Compound  System  Theory  Remark  Result
substitutional carbon defect (C_Si) near the SiO2-on-SiC interface (4H polytype, (1-100) plane)  4H-SiC, 1.3 Å in from interface 2, bonding 3 C + 1 O  hybrid DFT (HSE06)  one site in one model; one charge is only metastable; includes a wider rearrangement of the stack; its rebonding leaves an atom further out short of a bond; this method missed its lab check; includes rebonding  vertical +2-to-+1 level measured from the valence band maximum of 4H-SiC 1.47 eV; E_relax after vertical transition (+2 → +1) 2.51 eV; mass-weighted displacement ΔQ between charge states +2 and +1 7.2 amu^½ Å
amorphous indium zinc oxide with an atomic In:Zn ratio of 1:1  O atom (bonded to 2 In and 2 Zn; 3.13 Å from the defect) at interstitial H (charge -1; as a hydroxyl; nearest metals In at 2.5 Å, In at 2.7 Å, In at 2.8 Å, In at 2.8 Å and In at 3.1 Å)  LAK on r²SCAN geometries  such values missed their lab check; a learned potential made the glass; it may ionize in a larger cell; metals trap two of the electrons, and in HSE06 such forms are almost never as stable as charge +1  C_Q(¹⁷O) 1.89 MHz